formula, system, method, remark, result
W in place of one Ru atom 2.3 Å below the Ru(10-11) surface, -, BEEF-vdW on rescaled rev-vdW-DF2 geometries, the same calculation in rev-vdW-DF2 missed its lab check on pure metals, "substitutional energy of W at the Ru site (μ_W and μ_Ru from the pure solids) -0.52 eV; impurity segregation energy, E(this site) − E(same site type 4.4 Å deep) -0.26 eV"
La on Ti's site in amorphous TiSi, mean over sites, r2SCAN meta-GGA, not checked against measurements; a learned potential made the glass, "formation energy of the substitutional atom, bulk La and Ti references 1.59 eV"
Mg_Ru substitutional defect in amorphous Ru46W28N26, unweighted average over sites, PBEsol on r2SCAN geometries, not checked against measurements; a learned potential made the glass; the glass settled further at some sites; only 2 sites gave a value, "formation energy of the substitutional atom, bulk Mg and Ru references -0.07 eV"
Ni substituting for one Si atom at a depth of 4.6 Å in Si/Ti-terminated C54-TiSi2(131), a < b < c setting, RPBE on rescaled rev-vdW-DF2 geometries, the same calculation in rev-vdW-DF2 missed its lab check on pure metals, "substitution energy E_sub (Ni from FM bulk Ni, Si to bulk Si) 1.06 eV"
(100) face of iridium with one rhodium atom incorporated substitutionally in its first atomic layer, -, r2SCAN+rVV10 on rescaled rev-vdW-DF2 geometries, "the same calculation in rev-vdW-DF2 missed its lab check on pure metals; the real surface reconstructs, unlike this one", "substitutional energy of Rh at the Ir site (μ_Rh and μ_Ir from the pure solids) -0.30 eV; impurity segregation energy, E(this site) − E(same site type 3.8 Å deep) -0.20 eV"
Zr in place of one Rh atom 4.5 Å below the stepped Rh(211) surface, -, RPBE on rescaled rev-vdW-DF2 geometries, the same calculation in rev-vdW-DF2 missed its lab check on pure metals, substitutional energy of Zr at the Rh site (μ_Zr and μ_Rh from the pure solids) -1.93 eV
S in place of one Mo atom 2.3 Å below the Mo/Si-terminated tetragonal MoSi2(110) surface, S relaxes off the site, rev-vdW-DF2, this method missed its lab check on pure metals, "substitution energy of S for Mo (S referenced to gas-phase H2S minus H2, Mo to solid Mo) 3.37 eV; impurity segregation energy, E(this site) − E(same site type 4.6 Å deep) -1.19 eV"
Zr_Ru defect 2.1 Å beneath the Al/Ru-terminated (110) surface of RuAl, -, RPBE on rescaled rev-vdW-DF2 geometries, the same calculation in rev-vdW-DF2 missed its lab check on pure metals, "substitutional energy of Zr at the Ru site (μ_Zr and μ_Ru from the pure solids) -0.52 eV; impurity segregation energy, E(this site) − E(same site type 4.2 Å deep) -0.84 eV"
"P_Si in ScSi(010) (Sc-terminated, site depth 5.4 Å)", lattice parameters c < a < b, r2SCAN+rVV10 on rescaled rev-vdW-DF2 geometries, "the same calculation in rev-vdW-DF2 missed its lab check on pure metals; run without spin, though it may be magnetic", "substitutional impurity formation energy (μ_P set by gaseous PH3 minus 3/2 H2, μ_Si by bulk solid Si) -0.84 eV"
Zr in place of one Al atom 2.1 Å below the Al/Ni-terminated NiAl(110) surface, -, BEEF-vdW on rescaled rev-vdW-DF2 geometries, the same calculation in rev-vdW-DF2 missed its lab check on pure metals, "substitutional energy of Zr at the Al site (μ_Zr and μ_Al from the pure solids) 0.79 eV; impurity segregation energy, E(this site) − E(same site type 4.2 Å deep) -0.27 eV"
Sb at one Ti site 2.2 Å deep in the TiN(100) slab, -, BEEF-vdW on rescaled rev-vdW-DF2 geometries, "the same calculation in rev-vdW-DF2 missed its lab check on pure metals; run without spin, though it may be magnetic", "substitutional impurity formation energy (μ_Sb set by gaseous SbH3 minus 3/2 H2, μ_Ti by bulk solid Ti) 6.80 eV; impurity segregation energy, E(this site) − E(same site type 4.2 Å deep) 0.27 eV"
Mg in place of one Si atom 2.6 Å below the Si/Ti-terminated Ti5Si3(0001) surface, -, rev-vdW-DF2, "this method missed its lab check on pure metals; run without spin, though it may be magnetic", substitutional energy of Mg at the Si site (μ_Mg and μ_Si from the pure solids) 3.27 eV
Pd_Si defect 4.4 Å beneath the Co/Si-terminated (100) surface of CoSi, -, BEEF-vdW on rescaled rev-vdW-DF2 geometries, the same calculation in rev-vdW-DF2 missed its lab check on pure metals; the clean slab may be magnetic, substitutional energy of Pd at the Si site (μ_Pd and μ_Si from the pure solids) 2.25 eV
one Sc-for-Si substitution 2.5 Å deep in tetragonal WSi2(112) with Si termination, -, RPBE on rescaled rev-vdW-DF2 geometries, the same calculation in rev-vdW-DF2 missed its lab check on pure metals, "substitutional energy of Sc at the Si site (μ_Sc and μ_Si from the pure solids) 0.92 eV; impurity segregation energy, E(this site) − E(same site type 4.4 Å deep) -0.21 eV"
In_Ru substitutional defect in amorphous Ru46W28N26, unweighted average over sites, RPBE on r2SCAN geometries, not checked against measurements; a learned potential made the glass; the glass settled further at some sites; only 2 sites gave a value, "formation energy of the substitutional atom, bulk In and Ru references 0.58 eV"
La on Ti's site in amorphous TiB2, mean over sites, PBEsol on r2SCAN geometries, not checked against measurements; a learned potential made the glass, "formation energy of the substitutional atom, bulk La and Ti references 3.48 eV"